First-principles data

When the reaction [C2F3O2]* + MoO2Cl2 → Cl* + [C2F3O2]MoO2Cl at a full inhibitor layer of CF3COOH (bound by CF3COOH + OH* → C2O2F3* + H2O; 3.4 per nm²), less one molecule per cell, on amorphous SiO2 surface bearing 4.1 OH groups per nm² (surface cell area 1.45 nm², p = 10 Pa) is calculated with transition-state theory on ωB97M-V//r2SCAN+rVV10 (remark: not checked against measurements; an unconfirmed saddle; one patch of a glass that a learned potential made; the slab has a lower form; with estimated vibrations), the log10 of net reaction events per site per second at 250 °C, disregarding competing reactions is -8.9, the log10 of net reaction events per site per second at 400 °C, disregarding competing reactions is -7.2 and the log10 of net reaction events per site per second at 550 °C, disregarding competing reactions is -6.0.
When the reaction Ru(tmm)(CO)3 → Ru(tmm)(CO)2* + CO (Ru(tmm)(CO)3 = tricarbonyl(trimethylenemethane)ruthenium) at a full inhibitor layer of 1,2,4-triazole (bound by triazole + NH2* → C2H2N3* + NH3; 3.4 per nm²), less one molecule per cell, on amorphous Si3N4 with 4.3 NH2 and 4.3 NH per nm² (1.16 nm² cell, gas at 10 Pa) is calculated with transition-state theory on rev-vdW-DF2//r2SCAN+rVV10 (remark: not checked against measurements; its edge-sharing tetrahedra may be unusually reactive; one patch of a glass that a learned potential made; the slab has a lower form; with estimated vibrations), the log10 of net reaction events per site per second at 150 °C, disregarding competing reactions is -16.8, the log10 of net reaction events per site per second at 250 °C, disregarding competing reactions is -13.7 and the log10 of net reaction events per site per second at 350 °C, disregarding competing reactions is -11.5.